r2SCAN+U predicts that Ba1 F2 Mn1 O4 P1 (No. 14) has a conduction-band effective mass of 24.00 mₑ. r2SCAN meta-GGA gives Cl2 Cs1 Hg1 N1 O3 (No. 194) a conduction-band effective mass of 1.20 mₑ.